Calculated properties

monoclinic P21/c ZrO<sub>2</sub> co-doped with Y (12.5%) and Ta (12.5%) on the cation sublattice, stress-free, one quasi-random Zr24Y4Ta4O64 cell / GGA-PBEsol (remark: not checked against measurements) / short lattice constant of the pseudocubic cell: 5.137 Å / pseudocubic lattice parameter b<sub>pc</sub>, with a<sub>pc</sub> ≤ b<sub>pc</sub> ≤ c<sub>pc</sub>: 5.226 Å / longest pseudocubic lattice parameter: 5.298 Å
antipolar Pbca ZrO<sub>2</sub> with a cation-site Y fraction of 6.25% and O-site vacancy fractions of 1.56% compensating plus 1.56% uncompensated, stress-free, one quasi-random Zr30Y2O62 cell / GGA-PBEsol (remark: not checked against measurements) / short lattice constant of the pseudocubic cell: 5.036 Å / pseudocubic lattice parameter b<sub>pc</sub>, with a<sub>pc</sub> ≤ b<sub>pc</sub> ≤ c<sub>pc</sub>: 5.090 Å / longest pseudocubic lattice parameter: 5.254 Å
antipolar orthorhombic (Pbca) ZrO2 with Ga on 3.12% of the cation sites and Nb on 3.12% of the cation sites, stress-free, one quasi-random Zr30GaNbO64 cell / LDA (remark: not checked against measurements) / short lattice constant of the pseudocubic cell: 4.976 Å / pseudocubic lattice parameter b<sub>pc</sub>, with a<sub>pc</sub> ≤ b<sub>pc</sub> ≤ c<sub>pc</sub>: 5.021 Å / longest pseudocubic lattice parameter: 5.195 Å
P42/nmc tetragonal modification of ZrO<sub>2</sub>, clamped to the polar phase's (111) plane at +3% biaxial strain, in its own lowest orientation / r2SCAN+rVV10 (remark: not checked against measurements; the tetragonal cell is distorted, and is tetragonal only on average; the atoms moved further after the cell was relaxed, which leaves some stress) / short lattice constant of the pseudocubic cell: 5.133 Å / pseudocubic lattice parameter b<sub>pc</sub>, with a<sub>pc</sub> ≤ b<sub>pc</sub> ≤ c<sub>pc</sub>: 5.134 Å / longest pseudocubic lattice parameter: 5.274 Å
antipolar orthorhombic (Pbca) ZrO2 with Ge on 6.25% of the cation sites, stress-free, one quasi-random Zr30Ge2O64 cell / r²SCAN (remark: not checked against measurements) / short lattice constant of the pseudocubic cell: 5.039 Å / pseudocubic lattice parameter b<sub>pc</sub>, with a<sub>pc</sub> ≤ b<sub>pc</sub> ≤ c<sub>pc</sub>: 5.082 Å / longest pseudocubic lattice parameter: 5.237 Å
Ni-doped monoclinic Hf<sub>0.5</sub>Zr<sub>0.5</sub>O<sub>2</sub> (P21/c) with Ni on 6.25% of cation sites and charge-compensating vacancies on 3.12% of O sites, stress-free, one quasi-random Hf15Zr15Ni2O62 cell / GGA-PBEsol (remark: not checked against measurements) / short lattice constant of the pseudocubic cell: 5.116 Å / pseudocubic lattice parameter b<sub>pc</sub>, with a<sub>pc</sub> ≤ b<sub>pc</sub> ≤ c<sub>pc</sub>: 5.169 Å / longest pseudocubic lattice parameter: 5.284 Å
Fe:HfO<sub>2</sub> in the antipolar Pbca phase, 12.5 cation% Fe, with compensating V_O on 3.12% of O sites, stress-free, one quasi-random Hf28Fe4O62 cell / r2SCAN+rVV10 (remark: not checked against measurements; an electronic state is unsure) / short lattice constant of the pseudocubic cell: 4.982 Å / pseudocubic lattice parameter b<sub>pc</sub>, with a<sub>pc</sub> ≤ b<sub>pc</sub> ≤ c<sub>pc</sub>: 5.017 Å / longest pseudocubic lattice parameter: 5.210 Å
antipolar o-ZrO<sub>2</sub> (Pbca) with Ge substituted at 6.25% of the cation sites, clamped to the polar phase's (001) plane at +2% biaxial strain, in its own lowest orientation, one quasi-random Zr30Ge2O64 cell / r2SCAN+rVV10 (remark: not checked against measurements) / short lattice constant of the pseudocubic cell: 4.927 Å / pseudocubic lattice parameter b<sub>pc</sub>, with a<sub>pc</sub> ≤ b<sub>pc</sub> ≤ c<sub>pc</sub>: 5.143 Å / longest pseudocubic lattice parameter: 5.402 Å
m-phase ZrO<sub>2</sub> (P21/c), Sn dopant at 6.25% of cation sites, non-charge-compensated O vacancies at 3.12% of O sites, stress-free, one quasi-random Zr30Sn2O62 cell / r²SCAN (remark: not checked against measurements) / short lattice constant of the pseudocubic cell: 5.124 Å / pseudocubic lattice parameter b<sub>pc</sub>, with a<sub>pc</sub> ≤ b<sub>pc</sub> ≤ c<sub>pc</sub>: 5.239 Å / longest pseudocubic lattice parameter: 5.326 Å
monoclinic P21/c Hf<sub>0.5</sub>Zr<sub>0.5</sub>O<sub>2</sub> co-doped with Al (12.5%) and Nb (12.5%) on the cation sublattice, stress-free, one quasi-random Hf12Zr12Al4Nb4O64 cell / r2SCAN+rVV10 (remark: not checked against measurements) / short lattice constant of the pseudocubic cell: 5.052 Å / pseudocubic lattice parameter b<sub>pc</sub>, with a<sub>pc</sub> ≤ b<sub>pc</sub> ≤ c<sub>pc</sub>: 5.080 Å / longest pseudocubic lattice parameter: 5.295 Å
gadolinium–gallium co-doped tetragonal ZrO<sub>2</sub> (P42/nmc), on 6.25% and 6.25% of cation sites respectively, with 3.12% of O sites vacant as compensation, stress-free, one quasi-random Zr28Gd2Ga2O62 cell / r²SCAN (remark: not checked against measurements) / short lattice constant of the pseudocubic cell: 5.105 Å / pseudocubic lattice parameter b<sub>pc</sub>, with a<sub>pc</sub> ≤ b<sub>pc</sub> ≤ c<sub>pc</sub>: 5.147 Å / longest pseudocubic lattice parameter: 5.149 Å
tetragonal (P42/nmc) ZrO2 with La on 6.25% of the cation sites and compensating vacancies on 1.56% of the O sites, clamped to the polar phase's (111) plane at 0% biaxial strain, in its own lowest orientation, one quasi-random Zr30La2O63 cell / GGA-PBEsol (remark: not checked against measurements) / short lattice constant of the pseudocubic cell: 5.113 Å / pseudocubic lattice parameter b<sub>pc</sub>, with a<sub>pc</sub> ≤ b<sub>pc</sub> ≤ c<sub>pc</sub>: 5.116 Å / longest pseudocubic lattice parameter: 5.217 Å